Calculated properties

BaOs4Sb12 (Im-3), neutral Sb vacancy, 34-atom cell, from the pure elements / vdW-DF (remark: doubtful: it includes the strain energy of another functional's geometry) / formation enthalpy 2.15 eV